First-principles data

## antipolar orthorhombic (Pbca) HfO2 with Sr on 3.12% of the cation sites and compensating vacancies on 1.56% of the O sites, clamped to the polar phase's (111) plane at -3% biaxial strain, in its own lowest orientation, one quasi-random Hf31SrO63 cell
HSE06 on r2SCAN+rVV10 geometries results
remark: not checked against measurements
calculated bandgap (counting any defect levels): 5.74 eV

## Sc/Nb co-doped tetragonal HfO<sub>2</sub> (P42/nmc) with 12.5% Sc and 12.5% Nb on the cation sites, fully relaxed Hf<sub>24</sub>Sc<sub>4</sub>Nb<sub>4</sub>O<sub>64</sub> supercell, one special quasi-random structure
r2SCAN+rVV10 results
remark: not checked against measurements
calculated bandgap (counting any defect levels): 3.69 eV

## layered hexagonal (held flat) ZnO with Sr on 4.17% of the cation sites, stress-free, one quasi-random Zn46Sr2O48 cell
PBEsol results
remark: the same calculation in HSE06 missed its lab check
calculated bandgap (counting any defect levels): 0.99 eV

## single layer of SnS-type SnTe, zigzag-direction strain of +4%, laterally clamped, geometry optimization from a polar state
r²SCAN results
remark: not checked against measurements
calculated bandgap: 1.15 eV

## monoclinic (P21/c) HfO2 with Ba on 3.12% of the cation sites and compensating vacancies on 1.56% of the O sites, clamped to the polar phase's (001) plane at +2% biaxial strain, in its own lowest orientation, one quasi-random Hf31BaO63 cell
HSE06 on r2SCAN+rVV10 geometries results
remark: not checked against measurements
calculated bandgap (counting any defect levels): 5.63 eV

## perovskite SrTiO<sub>3</sub>:Ta,N (1 Ta_Ti + 1 N_O per 4 f.u.), space group P4, fully optimized lattice, most stable atomic arrangement found
PBEsol results
remark: not checked against measurements
calculated bandgap: 1.70 eV

## wurtzite GaN alloyed with Zn and Ta at 8.33% and 4.17% of the cation sites, respectively, stress-free, single Ga<sub>42</sub>Zn<sub>4</sub>Ta<sub>2</sub>N<sub>48</sub> special quasirandom structure, collective polarization reversal through the hexagonal-BN-like intermediate
HSE06 on r2SCAN+rVV10 geometries results
calculated bandgap (at the transition state): 2.60 eV

## wurtzite-type GaN with scandium substituted on 16.7% of the cation sites, (0001) layer under equibiaxial strain of +3%, one Ga<sub>40</sub>Sc<sub>8</sub>N<sub>48</sub> special quasi-random cell, domain-wall-free polarity inversion through the h-BN-like layered structure
HSE06 on r2SCAN+rVV10 geometries results
calculated bandgap (at the transition state): 2.87 eV

## Lu/Ta-codoped HfO<sub>2</sub> in the antipolar Pbca phase, 6.25 cation% Lu and 6.25 cation% Ta, fully relaxed Hf<sub>28</sub>Lu<sub>2</sub>Ta<sub>2</sub>O<sub>64</sub> supercell, one special quasi-random structure
PBEsol results
remark: not checked against measurements
calculated bandgap (counting any defect levels): 3.72 eV

## RP Sr<sub>4</sub>Ti<sub>3</sub>O<sub>10</sub>, (001) film at -3% biaxial strain, space group Cmce
PBEsol results
remark: not checked against measurements; the Ruddlesden-Popper cell can't hold tilts that may lower it
calculated bandgap: 2.25 eV

## polar orthorhombic (Pca21) Hf0.5Zr0.5O2 with Gd on 6.25% of the cation sites and Ta on 6.25% of the cation sites, stress-free, one quasi-random Hf14Zr14Gd2Ta2O64 cell
HSE06 results
remark: not checked against measurements; 4f levels left out
calculated bandgap (counting any defect levels): 5.36 eV

## anatase TiO2 with 2 Ge for Ti in 8 formula units, one quasi-random cell, stress-free, space group C2/m
DD-PBE0 on r2SCAN+rVV10 geometries results
remark: not checked against measurements
calculated bandgap: 3.69 eV

## tetragonal (P42/nmc) Hf0.5Zr0.5O2 with Ga on 6.25% of the cation sites and compensating vacancies on 1.56% of the O sites, clamped to the polar phase's (111) plane at -2% biaxial strain, in its own lowest orientation, one quasi-random Hf15Zr15Ga2O63 cell
r2SCAN+rVV10 results
remark: not checked against measurements; the tetragonal cell is distorted, and is tetragonal only on average
calculated bandgap (counting any defect levels): 4.54 eV

## wurtzite GaN alloyed with Zn and Ta at 33.3% and 16.7% of the cation sites, respectively, stress-free, single Ga<sub>24</sub>Zn<sub>16</sub>Ta<sub>8</sub>N<sub>48</sub> special quasirandom structure, collective polarization reversal through the hexagonal-BN-like intermediate
HSE06 on r2SCAN+rVV10 geometries results
calculated bandgap (at the transition state): 2.69 eV

## sphalerite-type Al<sub>0.75</sub>Sc<sub>0.25</sub>N with In occupying 2.08% of the cation sublattice, fully relaxed Al<sub>35</sub>Sc<sub>12</sub>InN<sub>48</sub> supercell, one special quasi-random structure
HSE06 on r2SCAN+rVV10 geometries results
remark: this method missed its lab check
calculated bandgap (counting any defect levels): 4.17 eV

## Zn-doped antipolar orthorhombic Pbca ZrO<sub>2</sub> with 9.38% Zn on the cation sites and 4.69% charge-compensating O vacancies on the O sites, fully relaxed Zr<sub>29</sub>Zn<sub>3</sub>O<sub>61</sub> supercell, one special quasi-random structure
HSE06 on r2SCAN+rVV10 geometries results
remark: not checked against measurements
calculated bandgap (counting any defect levels): 5.03 eV